Task: estimate the r2SCAN+U result for CoSnTeO6 (2-1-14) (P-31c) (terminated by a half layer of O, with a half layer of O and O beneath).
Answer: magnetization integrated within the sphere around each topmost Co atom 2.50 μ_B

Q: What does r2SCAN+U+rVV10 give for MnSnBr4 (C2/m)?
A: The NN Mn–Br separation is 2.69 Å and the NN Sn–Br separation is 2.96 Å.

Q: What does HSE06 give for a Mn substitutional on Ge in titanite-type CaGe2O5 (C2/c) (4e site (0, 0.69, 0.25))?
A: The (+1/0) level relative to the valence band maximum is 1.75 eV, the (+1/0) level's depth below the conduction band minimum is 2.88 eV, the (0/−1) level relative to the valence band maximum is 2.41 eV, the (0/−1) level's depth below the conduction band minimum is 2.22 eV, the (−1/−2) level relative to the valence band maximum is 3.65 eV and the (−1/−2) level's depth below the conduction band minimum is 0.97 eV.

Q: What does r2SCAN+rVV10 with HSE06 band edges give for a Cr substitutional on Ge in BaAg2GeSe4 (I222) (in the growth environment that most promotes this defect)?
A: The formation energy ΔE_f with the Fermi level at the center of the bandgap is 0.53 eV.

Q: What does r2SCAN+rVV10 with HSE06 band edges give for a vacant Y site in Y2TeSe2 (Immm)?
A: The (−2/−3) level relative to the valence band maximum is 0.97 eV and the (−2/−3) level's depth below the conduction band minimum is 1.16 eV.

Task: estimate the r2SCAN+rVV10 on a learned potential's paths result for migration of the Rb vacancy in RbThSe2F (P21/m) (ion charge: 1, path: the easiest).
Answer: E_m 0.84 eV

Q: What does r2SCAN+rVV10 with HSE06 band edges give for a N substitutional on O in palladium selenite (P21/m) (2e site (0.29, 0.25, 0.94))?
A: The emission FWHM at 300 K for hole capture in charge state -1 is 0.36 eV.

Task: estimate the r2SCAN+rVV10 result for chromium silicon telluride (0001) (R-3) (terminated by 3 Te, with Si beneath).
Answer: surface energy 0.15 J m-2

Q: What does r2SCAN+rVV10 with HSE06 band edges give for a vacant Se site in MgCdZn2Se4 (I-42m)?
A: The (+2/0) level relative to the valence band maximum is 1.15 eV and the (+2/0) level's depth below the conduction band minimum is 1.28 eV.

Task: estimate the r2SCAN result for Li2SrGeS4 (101) (I-42m) (terminated by a half layer of Sr, with S beneath).
Answer: surface relaxation Δz of the outer Sr atoms (relative to the slab center, outward positive) -0.49 Å

Task: estimate the r2SCAN+rVV10 with HSE06 band edges result for N on S's site in Zn4(P2S6)3 (C2/m) (site 4i at 0.4 0 0.12, in the growth that favours it most).
Answer: formation energy at the VBM for charge state +2 1.25 eV, formation energy at the VBM for charge state +1 1.03 eV, formation energy at the VBM for charge state 0 2.11 eV and formation energy at the VBM for charge state -1 2.78 eV

Q: What does r2SCAN give for a random alloy of Fe0.25Al0.75Pt3 (Pm-3m)?
A: The mixing energy is 1.8 meV per atom, the regular-solution interaction parameter is 0.037 eV per shared site, the volumetric mass density is 17.49 g/cm³ and the unit-cell volume increase over the Vegard value is 0.1 %.